DFT results

With r2SCAN, we obtain for Fe2PdSn (P3m1) (remark: the magnetic order is undecided) a magnetization M of 1.38 μB/atom.

Calculations on NdAlBi2 (P-1) with r²SCAN+rVV10 (remark: 4f moments left out) yield a magnetization M of 0.00 μB/atom.

Calculations on Fe9F31 (P-3m1) with r²SCAN+U yield a magnetization M of 0.00 μB/atom.

With r²SCAN+U, we obtain for PbCu2PtO4 (I4mm) a magnetization M of 0.00 μB/atom.

Calculations on HoIr3B (Pm-3m) with r2SCAN (remark: 4f moments left out) yield a magnetization M of 0.00 μB/atom.

With r²SCAN+rVV10, we obtain for Sn2GeO6 (P321) a magnetization M of 0.00 μB/atom.

Calculations on MgBe2P2 (P-3m1) with SCAN yield a magnetization M of 0.00 μB/atom.

Calculations on Ca3ZnCoO6 (C2/c) with r²SCAN+U yield a magnetization M of 0.00 μB/atom.

With r2SCAN, we obtain for NaBiO2 (C2/c) a magnetization M of 0.00 μB/atom.

Calculations on In2Ge3O2 (P-421m) with r2SCAN yield a magnetization M of 0.00 μB/atom.

With rev-vdW-DF2, we obtain for Bi6Po2Te4Se3 (C2/m) a magnetization M of 0.00 μB/atom.

With r²SCAN+rVV10, we obtain for LiGa2SbSe2 (I-4m2) a magnetization M of 0.00 μB/atom.

With r²SCAN+rVV10, we obtain for FeGa2Te5 (Pmma) a magnetization M of 0.00 μB/atom.

Calculations on La3ZrN4 (C2/c) with r2SCAN yield a magnetization M of 0.00 μB/atom.

With r2SCAN, we obtain for MnO2 (I4/m) a magnetization M of 0.00 μB/atom.

With r2SCAN, we obtain for Co2Pd2Zn3 (I4/mmm) a magnetization M of 0.52 μB/atom.